Computed values

crystal  case  functional  remark  log10 of the net rate per site in s⁻¹ at 250 °C, for this reaction in the absence of competing ones  log10 of the net rate per site in s⁻¹ at 400 °C, for this reaction in the absence of competing ones  log10 of the net rate per site in s⁻¹ at 550 °C, for this reaction in the absence of competing ones
amorphous SiO2 with 4.1×10¹⁴ OH/cm²  reaction O-H* + MoCl5 → O-MoCl4* + HCl at a full inhibitor layer of phenylphosphonic acid (bound by PhPO3H2 + OH* → PC6H6O3* + H2O; 3.4 per nm²), supercell area 1.45 nm², p_gas = 10 Pa  transition-state theory on optB88-vdW//r2SCAN+rVV10  not checked against measurements; from a constrained structure, not a true saddle; one patch of a glass that a learned potential made; the final products' energy is unknown; the slab has a lower form; with estimated vibrations  -35.8  -28.0  -23.0